Computed values

When a Ga atom (bonded to 5 O at 1.84 to 2.09 Å) in a-In–Ga–Zn–O with cation ratio In:Ga:Zn = 2:1:2 (defect-free, melt-quenched sample 4) is calculated with r²SCAN with semicore states (remark: such values missed their lab check; a learned potential made the glass), the NQCC C_Q for Ga-71 is -22.0 MHz.
We ran PBE0-D3(BJ)//ωB97X-D3(BJ) on the BCl2 + SiH3O dissociation channel of the isolated BCl2(OSiH3) molecule (remark: not checked against measurements) and found that its bond cleavage energy at 0 K is 6.19 eV.
When dissociation of adsorbed cyclo[CH2CH2CH2CH2CH2CH2CH2CH] into cyclo[CH2CH2CH2CH2CH2CH2CHCH]* and H* on Ir(211) is calculated with rev-vdW-DF2, the TS C···H distance (bond cleavage) is 1.38 Å, the ν_imag of the transition state (magnitude, slab frozen) is 437 cm⁻¹, the net adsorbate charge at the transition state from Bader analysis is 0.09 e and the ZPVE correction to the forward barrier height is -0.08 eV.
When nickel diffusion by exchange with a vacancy in ZrN in Fm-3m (occupying the N lattice site, associated with a missing N atom) is calculated with r²SCAN (remark: this method missed its lab check), the activation energy of diffusion at a fixed vacancy concentration is 3.04 eV.
When the aqueous species Mn(OH)4(H2O)2⁻ (octahedral, S = 2) is calculated with ωB97M-V/SMD//B3LYP-D4 with no outer waters (remark: a structure keeps a stray imaginary mode), the HOMO level is -9.580 eV, the lowest unoccupied molecular orbital (LUMO) energy (state may be diffuse) is 0.712 eV, the implicit solvation energy is -362.9 kJ/mol and the electric dipole moment with respect to the center of mass is 0.19 D.
We ran r²SCAN+rVV10 on polar orthorhombic (Pca21) ZrO2 with Sr on 6.25% of the cation sites and compensating vacancies on 3.12% of the O sites (stress-free, one quasi-random Zr30Sr2O62 cell) and found that its V/N_cation is 34.42 Å^3 and its ⟨δ_polar⟩ of the anions from fluorite sites is 0.275 Å.
We ran PBE0-D3(BJ)//ωB97X-D3(BJ) on the gas-phase electron-impact dissociative ionization SiH3(OH) + e⁻ → OH⁺ + SiH3 + 2e⁻ (remark: not checked against measurements) and found that its 0 K thermochemical limit for the reaction is 17.96 eV.
We ran r²SCAN+rVV10 on one Rh atom on free-standing pristine graphene, at 2% biaxial tension (remark: not checked against measurements) and found that its barrier to cross the sheet from its landing position is 7.99 eV.
When gaseous P(OEt)3⁺ (doublet, cation of: triethoxyphosphine) is calculated with ωB97X-D3(BJ), the P–O interatomic distance (central atom to ligand) is 1.550 Å and the θ(O–P–O) is 109 deg.
We ran r²SCAN on an O atom (bonded to 1 In and 3 Zn; 3.99 Å from the defect) at an O vacancy holding one H (charge -1; as H on metal; the missing O was bonded to 1 In and 3 Zn; nearest metals In at 1.6 Å, In at 1.8 Å, Zn at 2.0 Å, Zn at 3.6 Å and In at 3.9 Å) in a-InGaZnO4 obtained at a quenching rate of 270 K ps⁻¹ (remark: such values missed their lab check; a learned potential made the glass; metals trap two of the electrons, and in HSE06 such forms are almost never as stable as charge +1; includes a lasting rearrangement of the glass) and found that its nuclear quadrupole coupling constant C_Q of ¹⁷O is 2.10 MHz and its quadrupole asymmetry parameter η is 0.03.
When the reaction Rh(CH2CHCHCH2)(Cp)* → Rh(CH2CHCHCH)(Cp)* + H* on Rh(111) is calculated with optB88-vdW//rev-vdW-DF2 (remark: the same calculation in rev-vdW-DF2 missed its lab check; DFT didn't follow the whole path), the forward activation barrier from the adsorbed reactant is 0.76 eV and the transition-state energy referenced to the vapor-phase reactant is -2.04 eV.
We ran DFT-LDA on Si/Sn co-doped tetragonal ZrO2 (P42/nmc) with 6.25% Si and 6.25% Sn on the cation sites (fully relaxed, single Zr28Si2Sn2O64 SQS) (remark: not checked against measurements) and found that its minimum pseudocubic lattice parameter is 5.011 Å, its intermediate axis length of the pseudocubic unit cell is 5.022 Å and its largest pseudocubic lattice parameter is 5.145 Å.
When β-Ga2O3 (C2/m) with Mo on 8.33% of the Ga sites (3.2×10²¹ cm⁻³) (periodic array of neutral dopants, site beside 6 O, at the undoped r2SCAN lattice, no spin-orbit coupling) is calculated with LAK on r²SCAN geometries (remark: not checked against measurements), the calculated mean energy of the second-lowest majority-spin impurity band in the gap (above the valence band edge) is 2.65 eV, the calculated bottom of the second-lowest majority-spin impurity band in the gap (above the valence band edge) is 2.53 eV, the calculated top of the second-lowest majority-spin impurity band in the gap (above the valence band edge) is 2.74 eV, the filling of the second-lowest majority-spin impurity band in the gap is 100 %, the share on Mo of the second-lowest majority-spin impurity band in the gap is 79 % and the projected weight on the molybdenum dopant's neighbours of the second-lowest majority-spin impurity band in the band gap is 15 %.
We ran r²SCAN on Hf0.5Zr0.5O2:Lu (Pca2₁, 6.25% cation-site substitution, 1.56% of O sites vacant for charge balance) (zero stress, single Hf15Zr15Lu2O63 SQS, single domain, axis 1 ∥ long axis, axis 3 ∥ P (fluorite reference)) (remark: not checked against measurements) and found that its elastic stiffness C44 is 85 GPa, its elastic stiffness C55 is 79 GPa and its elastic stiffness C66 is 115 GPa.
We ran ωB97M-V//ωB97X-D3(BJ) on the gas-phase dissociation AlCl2(OMe)⁻ → AlCl(OMe) + Cl⁻ (remark: not checked against measurements) and found that its dissociation energy at 0 K is 2.33 eV.
We ran scalar-relativistic ωB97M-V on an isolated system of one neutral fluorine atom and one neutral cobalt atom (lowest state identified, atoms colliding head-on, vs. initial relative kinetic energy) (remark: not checked against measurements) and found that its distance of closest approach at 1 eV is 1.312 Å, its distance of closest approach at 3 eV is 1.261 Å, its distance of closest approach at 10 eV is 1.149 Å, its distance of closest approach at 30 eV is 0.988 Å, its distance of closest approach at 100 eV is 0.764 Å and its distance of closest approach at 300 eV is 0.567 Å.
We ran r²SCAN+rVV10//rev-vdW-DF2 on the reaction SiClCH3* → CH3* + SiCl* on Si-terminated CoSi2(111) (remark: not checked against measurements) and found that its ΔEr (each adsorbed species calculated separately) is -0.07 eV.
When the gas-phase dissociation TiCp(NMe2)⁺ (rearranged) → Ti(NMe2) + Cp⁺ is calculated with ωB97M-V//ωB97X-D3(BJ) (remark: not checked against measurements; a ground state's spin is unsure), the dissociation energy at 0 K is 7.07 eV.
When a Ga atom (bonded to 4 O at 1.80 to 1.88 Å) (the higher in coupling of 2 such) in amorphous In-Ga-Zn oxide (In:Ga:Zn = 1:3:2) (defect-free, quenched sample 4) is calculated with r²SCAN (remark: such values missed their lab check; a learned potential made the glass), the NQCC C_Q for Ga-71 is 16.6 MHz and the quadrupole asymmetry parameter η is 0.69.
We ran r²SCAN+rVV10//rev-vdW-DF2 on the reaction 2 Ni(acac)2(g) + SiCl4(g) + 4 H2(g) → Ni2Si(s) + 4 CH3C(O)CHCCH2(g) + 4 HCl(g) + 4 H2O(g) (acac: acetylacetonate) (remark: this method missed its lab check, putting depositions too far uphill) and found that its ΔE_rxn (electronic) is 9.17 eV, its free energy of reaction, ΔGr, at 200 °C and a partial pressure of 1 bar for each gas is 4.18 eV, its free energy of reaction, ΔGr, at 300 °C and a partial pressure of 1 bar for each gas is 3.17 eV and its free energy of reaction, ΔGr, at 400 °C and a partial pressure of 1 bar for each gas is 2.18 eV.
When gaseous ZrFCl (name: chlorofluorozirconium) is calculated with ωB97M-V//ωB97X-D3(BJ) (remark: not checked against measurements; a ground state's spin is unsure), the adiabatic EA is 1.35 eV and the VDE of the anion is 1.45 eV.
When the reaction O-H* + Ru(tmm)(CO)3 → O-Ru(CO)3(tmm·H)* (Ru(tmm)(CO)3 = tricarbonyl(trimethylenemethane)ruthenium) at a full inhibitor layer of aniline (bound by aniline + OH* → C6H6N* + H2O; 2.7 per nm²) on amorphous TiO2 with 4.1 OH per nm² (1.46 nm² cell, gas at 10 Pa) is calculated with transition-state theory on HSE06-D3(BJ)//r²SCAN+rVV10 (remark: not checked against measurements; an unconfirmed saddle; one patch of a glass that a learned potential made; other bonds change too; with estimated vibrations), the log10 of the net rate per site in s⁻¹ at 150 °C, ignoring competing reactions is -9.8, the log10 of the net rate per site in s⁻¹ at 250 °C, ignoring competing reactions is -8.1 and the log10 of the net rate per site in s⁻¹ at 350 °C, ignoring competing reactions is -7.0.
We ran transition-state theory on r²SCAN-D4//PBE0-D3(BJ) on the gas-phase reaction TiCl3(OiPr) → TiHCl3 + Me2CO (remark: not checked against measurements; the saddle lies below the separated products; a structure keeps a stray imaginary mode) and found that its log10 of the high-pressure-limit rate constant in s⁻¹ at 200 °C is -9.7, its log10 of the high-pressure-limit rate constant in s⁻¹ at 300 °C is -5.6 and its log10 of the high-pressure-limit rate constant in s⁻¹ at 400 °C is -2.8.
When an ordered monolayer of the phosphonic acid C4H11O3P (R-PO(OH)2 → RPO3* + H2, R = butyl) on (110) face of bare tungsten (1-molecule cell, 3.54 molecules/nm²) is calculated with rev-vdW-DF2 (remark: not checked against measurements), the energy change per molecule on reaction of the gas with the uncoated surface (negative if energy is released) is -3.60 eV, the area-normalized reaction energy with respect to the uncoated substrate and the vapor (negative values favorable) is -12.7 eV/nm² and the work function of the unfunctionalized surface is 5.11 eV.
We ran r²SCAN+rVV10 on an isolated Ni atom on suspended defect-free single-layer h-BN, strained 2% biaxially in tension (remark: this method missed its lab check) and found that its binding energy at the global-minimum site with respect to the free atom, positive if bound is 0.80 eV, its ETS (through-sheet penetration, free atom = 0) is 3.96 eV, its adsorption energy at the most stable site relative to bulk Ni, negative if more stable than the bulk is 4.04 eV and its ETS for penetration vs. bulk Ni is 8.80 eV.
We ran r²SCAN-D4//ωB97X-D3(BJ) on the gas-phase reaction NbF5 + HCOOH → Nb(HCOO)F4 + HF (remark: the same calculation in ωB97M-V missed its lab check on activation energies; the saddle lies below the separated products) and found that its ΔH‡(298 K) relative to separated reactants on the singlet surface is -7.7 kJ/mol.
When the reaction Si-OH + HF → Si-F + H2O of one molecule with one Si-OH bond in a-SiO2 (1 OH per 6 Si, Si36O75H6 supercell) (one typical bond, r(Si–O) = 1.61 Å, CN(attacked Si) = 4 O, CN(leaving O) = 1 H + 1 Si, θ at O = 127° relative to the bond) is calculated with r²SCAN on r²SCAN+rVV10 geometries (remark: not checked against measurements; the glass is a bond-switching model), the insertion energy of the intact molecule from the gas phase to a site beside the bond in the empty glass is -0.41 eV.
We ran r²SCAN+rVV10 on a freestanding (001)-oriented tetragonal ZrO2 (P42/nmc) thin film with a thickness of 4 cation layers (both surfaces with 2 × (2 F in place of one O) per 26 Å² cell each, indexed to a 3.6 Å × 3.6 Å × 5.2 Å cell) (remark: not checked against measurements; the film left that phase as it relaxed, and what it became depends on the search) and found that its average bond length d_avg in cation layer 1 from the surface (mean of both sides of the slab) is 2.097 Å and its average bond length d_avg in cation layer 2 from the surface (mean of both sides of the slab) is 2.139 Å.
When the initial uptake of SiH4 with no inhibitor on bare Si(100), with buckled dimers (p(2×2)) versus amorphous Si2N2O with 1.7 NH2, 3.4 OH and 3.4 NH per nm² (precursor supplied at 10 Pa) is calculated with transition-state theory on rev-vdW-DF2//r²SCAN+rVV10 (no better than guessing on published processes) (remark: this method missed its lab check on sticking probabilities; first steps on ideal surfaces, not a film's selectivity; one patch of a glass that a learned potential made; the limits are for a further step that takes 1 s or no time; the slab has a lower form; this approach missed its lab check on selectivity), the lower bound on log10 of the uptake rate on bare silicon relative to Si2N2O at 600 °C is 4.9 and the log10 uptake rate ratio (bare Si/Si2N2O, 600 °C, upper bound) is 6.4.
When the nonpolar orthorhombic Pbcn polymorph of HfO2 at an Mg cation fraction of 3.12% and a compensating O-vacancy site fraction of 1.56% (epitaxially strained to the (001) plane of the polar phase at 0% biaxial strain, in its own lowest-energy orientation, single Hf31MgO63 SQS) is calculated with r²SCAN+rVV10, the Bader charge of Mg (average) is 1.76 e, the Bader charge of Hf (average) is 2.74 e and the Bader charge of O (average) is -1.38 e.
We ran ωB97X-D3(BJ) on the vapor-phase conversion of MoBr4 and Al(CH3)2Cl into MoBr3Cl and Al(CH3)2Br by exchange of ligands and found that its entropy of reaction at 298 K and 1 bar is 14.1 J/(mol K) and its ΔZPVE from reactants to products is 0.2 kJ/mol.
We ran B3LYP-D4/C-PCM on aqueous Sc(OH)F(H2O)-OSc(OH)2(H2O) (before any attack on the bond shown by the dash, its lowest tautomer has a proton moved) and found that its scandium–oxygen separation along the bond to the leaving group is 2.064 Å.